1. α-cristobalite SiO₂(101) surface with 4.9 single silanol groups/nm², reaction O-H* + TiCp(NMe2)3 → O-Ti(C5H5)(NMe2)2* + HNMe2 (first ligand exchange), cell area 1.63 nm²: r2SCAN+rVV10 (remark: the saddle covers only a later part of the step) H-N distance at the transition state (a bond that the reaction forms) 1.04 Å, Ti-O distance at the transition state (a bond that the reaction forms) 2.78 Å, O-H distance at the transition state (a bond that the reaction breaks) 1.71 Å, Ti-N distance at the transition state (a bond that the reaction breaks) 2.23 Å